| compound | symmetry | case | method | remark | result |
|---|---|---|---|---|---|
| Ta2N | P-31m, trigonal | dissolved Au, Δμi ≤ 0 and vacancy E_f ≥ 0 as the only bounds on the rich limits, no limits from other compounds | optB86b-vdW on r2SCAN geometries | the same calculation in r2SCAN missed its lab check | Q (V_Ta mechanism, equilibrium, Ta-rich, from the most stable site) 5.98 eV; activation energy for Ta-vacancy-mediated diffusion at equilibrium under N-rich conditions, referenced to the most stable site 4.43 eV |
| amorphous SiO2 with 4.1 OH groups/nm² | - | Ta atom (in C10H31N5Ta; bonded to 5 N, and to O of the surface) of reacted Ta(NMe2)5 (turned into C10H31N5Ta (with H from the slab, on O)), adsorption density 0.69 nm⁻² | HSE06 ΔSCF on r2SCAN+rVV10 geometries | not checked against measurements; one small patch, and a learned potential made the glass; the surface is metastable, as it has a lower form; other products may be lower; less sure for a transition metal in a compound | core-level Ta 4f7/2 binding-energy shift (relative to Ta bonded to 5 N in gaseous Ta(NMe2)5) 0.62 eV |